Computed values

NdPt(101) surface (space group Pnma, no. 62) by r2SCAN → surface energy per unit area 1.15 J/m2
O6PbTi2(311) surface (space group Pbcn, no. 60) by r2SCAN → surface energy per unit area 1.00 J/m2
stannite CdCu2SiTe4(103) surface (space group I-42m, no. 121) by r²SCAN+rVV10 → surface energy per unit area 0.54 J/m2
Ni5O6(10-1) surface (space group C2/m, no. 12) by r2SCAN → surface energy per unit area 0.93 J/m2
scheelite-type AsBiO4(112) surface by r2SCAN → surface energy per unit area 0.71 J/m2
ordered Sn0.75Si0.25(101) surface (space group P-4m2, no. 115) by r²SCAN+rVV10 → surface energy per unit area 0.89 J/m2
Ta3V7Si6 (space group P-62m), (11-22) surface by r2SCAN → surface energy per unit area 2.46 J/m2
Li6Ba2Mg (space group C2/m), (010) surface by r²SCAN+rVV10 → surface energy per unit area 0.48 J/m2